## Si(100)-(2×1), with one F on each dimer atom, etch step (*Si)2(*SiF)GeF + HF(g) → (*Si)2GeF2 + *SiHF (HF breaking the Ge-Si dimer bond; Ge in place of the reacting Si atom), 1.18 nm² cell
transition-state theory on ωB97M-V//r2SCAN+rVV10 results
remark: r2SCAN+rVV10 missed its lab check on barriers
log10 of the rate constant of crossing the barrier in s⁻¹ (from the adsorbed state, 25 °C): -18.0
log10 of the rate constant of crossing the barrier in s⁻¹ (from the adsorbed state, 250 °C): -4.7
log10 of the rate constant of crossing the barrier in s⁻¹ (from the adsorbed state, 600 °C): 2.4

## α-cristobalite SiO2(101) with 4.9 single silanols per nm², reaction B-O-H* + ZnEt2 → B-O-ZnEt* + C2H6 (next cycle's ligand exchange; following O-H* + BCl3 → O-BCl2* + HCl and then O-BCl2* + H2O → O-BCl(OH)* + HCl and then O-BCl(OH)* + H2O → O-B(OH)2* + HCl; the grafted B is bonded to one O of the surface), 1.63 nm² cell
transition-state theory on r2SCAN+rVV10 results
remark: this method missed its lab check on barriers
log10 of the rate constant of crossing the barrier in s⁻¹ (from the adsorbed state, 300 °C): 8.2
log10 of the rate constant of crossing the barrier in s⁻¹ (from the adsorbed state, 400 °C): 8.8

## Ru(10-10) with 1.1 Cl/nm² on the terrace, etch step *RuO2 + *Cl → RuO2Cl(g) (the Ru is an adatom, and takes Cl from the terrace), surface area of 0.92 nm² per cell
transition-state theory on RPBE//r2SCAN+rVV10 results
remark: not checked against measurements; its electronic state is in doubt; r2SCAN+rVV10's magnetism here may be an artefact; the products lie above the transition state
log10 of the rate constant of crossing the barrier in s⁻¹ (25 °C): 4.2
log10 of the rate constant of crossing the barrier in s⁻¹ (250 °C): 7.9
log10 of the rate constant of crossing the barrier in s⁻¹ (600 °C): 9.8

## hydroxylated monoclinic-phase HfO2(-111) slab with 2.3 on-top OH, 2.3 bridging OH and 2.3 H2O per nm², reaction O-H* + GaMe3 → O-GaMe2* + CH4 (first ligand exchange), A = 1.31 nm² per surface cell
transition-state theory on r2SCAN+rVV10 results
remark: this method missed its lab check on barriers; other bonds change too
log10 of the rate constant of crossing the barrier in s⁻¹ (from the adsorbed state, 100 °C): 4.8
log10 of the rate constant of crossing the barrier in s⁻¹ (from the adsorbed state, 200 °C): 6.6
log10 of the rate constant of crossing the barrier in s⁻¹ (from the adsorbed state, 300 °C): 7.8
log10 of the rate constant of crossing the barrier in s⁻¹ (from the adsorbed state, 400 °C): 8.7

## InAs(110) clean surface, reaction MeOH → OMe* + H* (dissociative adsorption), A = 1.57 nm² per surface cell
transition-state theory on RPBE//r2SCAN+rVV10 results
remark: r2SCAN+rVV10 missed its lab check on barriers
log10 of the rate constant of crossing the barrier in s⁻¹ (from the adsorbed state, 300 °C): 1.2
log10 of the rate constant of crossing the barrier in s⁻¹ (from the adsorbed state, 400 °C): 2.9

## GaAs(110) surface without adsorbates, reaction GaCl3(g) → GaCl2* + Cl* (dissociative adsorption; GaCl2 goes to the As atom and Cl to the Ga atom) at two bonded surface atoms (bare Ga and bare As), A = 1.35 nm² per surface cell
transition-state theory on ωB97M-V//r2SCAN+rVV10 results
remark: r2SCAN+rVV10 missed its lab check on barriers
log10 of the rate constant of crossing the barrier in s⁻¹ (from the adsorbed state, 400 °C): 7.1
log10 of the rate constant of crossing the barrier in s⁻¹ (from the adsorbed state, 550 °C): 8.2
log10 of the rate constant of crossing the barrier in s⁻¹ (from the adsorbed state, 700 °C): 8.9

## bare AlN(10-10), reaction SiH3(NiPr2) → SiH3* + NiPr2* (dissociative adsorption), 0.93 nm² cell
transition-state theory on ωB97M-V//r2SCAN+rVV10 results
remark: r2SCAN+rVV10 missed its lab check on barriers; a barrierless path may exist; a lower path may exist
log10 of the rate constant of crossing the barrier in s⁻¹ (from the adsorbed state, 100 °C): 4.2
log10 of the rate constant of crossing the barrier in s⁻¹ (from the adsorbed state, 200 °C): 5.9
log10 of the rate constant of crossing the barrier in s⁻¹ (from the adsorbed state, 300 °C): 7.1
log10 of the rate constant of crossing the barrier in s⁻¹ (from the adsorbed state, 400 °C): 7.8

## otherwise uncovered (10-10) surface of InN, reaction SiH3* → SiH2* + H* (decomposition of an adsorbed fragment; the group's H moves to a surface N atom that is two bonds from its site, and its Si atom bonds to a surface In atom that is three or more bonds from its site) at two bonded surface atoms (In-H and N-SiH3), A = 1.61 nm² per surface cell
transition-state theory on RPBE//r2SCAN+rVV10 results
remark: r2SCAN+rVV10 missed its lab check on barriers
log10 of the rate constant of crossing the barrier in s⁻¹ (400 °C): 5.0
log10 of the rate constant of crossing the barrier in s⁻¹ (550 °C): 6.4
log10 of the rate constant of crossing the barrier in s⁻¹ (700 °C): 7.4

## clean Ge(001)-(2×1), reaction InCl3(g) → InCl2* + Cl* (dissociative adsorption; the two halves go to neighbouring atoms of two dimers in one row) at whichever two nearby dimer atoms give the lowest path (bare Ge and bare Ge), A = 2.56 nm² per surface cell
transition-state theory on HSE06-D3(BJ)//r2SCAN+rVV10 results
remark: r2SCAN+rVV10 missed its lab check on barriers; a lower path may exist; a state with two lone dangling bonds may have a lower, spin-polarized form; the saddle may be that of another motion
log10 of the rate constant of crossing the barrier in s⁻¹ (from the adsorbed state, 300 °C): 8.9
log10 of the rate constant of crossing the barrier in s⁻¹ (from the adsorbed state, 400 °C): 9.5
log10 of the rate constant of crossing the barrier in s⁻¹ (from the adsorbed state, 500 °C): 10.0

## β-Si3N4(0001) with NH2 at 6.0 × 10¹⁴ cm⁻² and NH at 6.0 × 10¹⁴ cm⁻², reaction N-H* + N-Ti(OiPr)3* → (N)2Ti(OiPr)2* + iPrOH (later ligand exchange; following N-H* + Ti(OiPr)4 → N-Ti(OiPr)3* + iPrOH; the grafted Ti is bonded to one NH of the surface), in-plane supercell area of 1.50 nm²
transition-state theory on HSE06-D3(BJ)//r2SCAN+rVV10 results
remark: r2SCAN+rVV10 missed its lab check on barriers; may be largely strain; the products lie above the transition state
log10 of the rate constant of crossing the barrier in s⁻¹ (100 °C): -3.1
log10 of the rate constant of crossing the barrier in s⁻¹ (200 °C): 0.2
log10 of the rate constant of crossing the barrier in s⁻¹ (300 °C): 2.2
log10 of the rate constant of crossing the barrier in s⁻¹ (400 °C): 3.7

## H-covered GaN(000-1), reaction SiH2(g) + H* → SiH3* (insertion in a surface bond) at a surface N atom, H on three top atoms in four, 1.05 nm² cell
transition-state theory on rev-vdW-DF2//r2SCAN+rVV10 results
remark: not checked against measurements
log10 of the rate constant of crossing the barrier in s⁻¹ (from the adsorbed state, 700 °C): 0.1
log10 of the rate constant of crossing the barrier in s⁻¹ (from the adsorbed state, 900 °C): 2.5
log10 of the rate constant of crossing the barrier in s⁻¹ (from the adsorbed state, 1100 °C): 4.2

## otherwise uncovered (110) surface of GaSb, reaction AsH2* + H* → AsH* + H2(g) (elimination from an adsorbed fragment; the group's H leaves with the other site's H) at two bonded surface atoms (Ga-AsH2 and Sb-H), A = 1.58 nm² per surface cell
transition-state theory on HSE06-D3(BJ)//r2SCAN+rVV10 results
remark: not checked against measurements
log10 of the rate constant of crossing the barrier in s⁻¹ (400 °C): 0.9
log10 of the rate constant of crossing the barrier in s⁻¹ (550 °C): 2.9
log10 of the rate constant of crossing the barrier in s⁻¹ (700 °C): 4.3

## pristine GaP(110), etch step *GaF2 + F2(g) → *GaF2-F + F (on 1 P), where F is shared with Ga (F2 splitting its F-F bond; once the site has reacted with 2 F2), simulation cell of 1.25 nm²
transition-state theory on r2SCAN+rVV10 results
remark: not checked against measurements; a barrierless path may exist; a higher saddle may lie on the way; a lower path may exist; a surface atom is also pulled from its site; the molecule first splits at other atoms; the saddle covers only a later part of the step
log10 of the rate constant of crossing the barrier in s⁻¹ (from the start of the path, 25 °C): 3.6
log10 of the rate constant of crossing the barrier in s⁻¹ (from the start of the path, 250 °C): 7.5
log10 of the rate constant of crossing the barrier in s⁻¹ (from the start of the path, 600 °C): 9.5

## clean (110) surface of Nb, reaction Ti(NMe2)4 → Ti(NMe2)3* + NMe2* (dissociative adsorption), A = 1.23 nm² per surface cell
transition-state theory on rev-vdW-DF2//r2SCAN+rVV10 results
remark: r2SCAN+rVV10 missed its lab check on barriers; its electronic state is in doubt
log10 of the rate constant of crossing the barrier in s⁻¹ (from the adsorbed state, 100 °C): 6.2
log10 of the rate constant of crossing the barrier in s⁻¹ (from the adsorbed state, 200 °C): 7.6
log10 of the rate constant of crossing the barrier in s⁻¹ (from the adsorbed state, 300 °C): 8.4
log10 of the rate constant of crossing the barrier in s⁻¹ (from the adsorbed state, 400 °C): 9.0

## Si0.5Ge0.5(100), with OH on each dimer's Si and H on its Ge, on alternate sides of the row, reaction O-H* + InMe3 → O-InMe2* + CH4 (first ligand exchange), A = 1.22 nm² per surface cell
transition-state theory on rev-vdW-DF2//r2SCAN+rVV10 results
remark: r2SCAN+rVV10 missed its lab check on barriers; one random arrangement of the alloy
log10 of the rate constant of crossing the barrier in s⁻¹ (from the adsorbed state, 300 °C): 7.7
log10 of the rate constant of crossing the barrier in s⁻¹ (from the adsorbed state, 400 °C): 8.5

## hydroxylated α-Al2O3(0001), with 15.3 bridging OH per nm², reaction O-H* + SnMe(NMe2)3 → O-SnMe(NMe2)2* + HNMe2 (first ligand exchange), 1.37 nm² cell
transition-state theory on HSE06-D3(BJ)//r2SCAN+rVV10 results
remark: r2SCAN+rVV10 missed its lab check on barriers
log10 of the rate constant of crossing the barrier in s⁻¹ (from the adsorbed state, 100 °C): 3.7
log10 of the rate constant of crossing the barrier in s⁻¹ (from the adsorbed state, 200 °C): 5.6
log10 of the rate constant of crossing the barrier in s⁻¹ (from the adsorbed state, 300 °C): 6.9
log10 of the rate constant of crossing the barrier in s⁻¹ (from the adsorbed state, 400 °C): 7.8

## hydroxylated monoclinic ZrO2 (-111) with a bridging OH density of 4.5 nm⁻², reaction O-H* + Zr(OMe)4 → O-Zr(OMe)3* + MeOH (first ligand exchange), in-plane supercell area of 1.33 nm²
transition-state theory on rev-vdW-DF2//r2SCAN+rVV10 results
remark: r2SCAN+rVV10 missed its lab check on barriers; the products lie above the transition state
log10 of the rate constant of crossing the barrier in s⁻¹ (from the adsorbed state, 100 °C): 4.6
log10 of the rate constant of crossing the barrier in s⁻¹ (from the adsorbed state, 200 °C): 6.1
log10 of the rate constant of crossing the barrier in s⁻¹ (from the adsorbed state, 300 °C): 7.1
log10 of the rate constant of crossing the barrier in s⁻¹ (from the adsorbed state, 400 °C): 7.8

## hydroxylated hexagonal La2O3(0001) with a surface OH concentration of 10.0 × 10¹⁴ cm⁻², reaction OH* + phenol → OPh* + H2O (surface group's replacement), A = 1.20 nm² per surface cell
transition-state theory on r2SCAN+rVV10 results
remark: not checked against measurements; a barrierless path may exist; a higher saddle may lie on the way; the product isn't quite the equation's; the products lie above the transition state; the saddle covers only a later part of the step
log10 of the rate constant of crossing the barrier in s⁻¹ (from an intermediate, 100 °C): 11.6
log10 of the rate constant of crossing the barrier in s⁻¹ (from an intermediate, 200 °C): 11.7
log10 of the rate constant of crossing the barrier in s⁻¹ (from an intermediate, 300 °C): 11.8
log10 of the rate constant of crossing the barrier in s⁻¹ (from an intermediate, 400 °C): 11.8

## HfF4(-111), ligand transfer F* + Si(CH3)4 → CH3* + SiF(CH3)3, which hands CH3 to a top Hf atom (originally bonded to 6 F), 1.78 nm² cell
transition-state theory on HSE06-D3(BJ)//r2SCAN+rVV10 results
remark: r2SCAN+rVV10 missed its lab check on barriers
log10 of the rate constant of crossing the barrier in s⁻¹ (from the adsorbed state, 150 °C): -4.9
log10 of the rate constant of crossing the barrier in s⁻¹ (from the adsorbed state, 250 °C): -1.6
log10 of the rate constant of crossing the barrier in s⁻¹ (from the adsorbed state, 350 °C): 0.6